Calculated properties

| Compound | Symmetry | Theory | Result | experiment |
|---|---|---|---|---|
| monoclinic H3PO4 (orthophosphoric acid) | P21/c | PBEsol | lattice constant a 5.931 Å; lattice constant b 4.719 Å; lattice constant c 12.097 Å; cell angle β 97.67 degrees | - |
| Zr5Ge3 | P63/mcm | vdW-DF2 | lattice constant a 8.255 Å; lattice constant c 5.750 Å | a = 7.99 Å |
| chalcopyrite ZGP | I-42d | r2SCAN+D4 | lattice constant a 5.427 Å; lattice constant c 10.691 Å | a = 5.465, c = 10.708 Å (chalcopyrite, single crystal) |
| orthorhombic KGaSnSe4 | I222 | vdW-DF3-opt2 | lattice constant a 6.471 Å; lattice constant b 8.094 Å; lattice constant c 8.095 Å | - |